First-principles data

We ran DFT (PBEsol) on Sc3AlO6 (space group Cm) and found that its calculated electronic band gap is 3.67 eV. When SiGe5P8 (space group Pm) is calculated with PET-MAD-S 1.6 (machine-learned potential) (remark: without LO-TO splitting), the top zone-centre optical mode is 508 cm-1. When tetragonal ordered Ga0.5Al0.5P (space group P-4m2) (+0.8% uniaxial strain parallel to [100]) is calculated with DFT (PBE), the energy relative to the unstrained structure is 0.500 meV per atom and the σ (uniaxial, tension positive) is 1.014 GPa. When LuCd3 (space group Fm-3m) (at 3 GPa) is calculated with r2SCAN meta-GGA, the a-axis lattice constant is 6.969 Å, the ρ is 10.05 g/cm^3, the ⟨dNN⟩ is 3.018 Å and the average distance from the Lu site to its 8 nearest neighbors is 3.018 Å.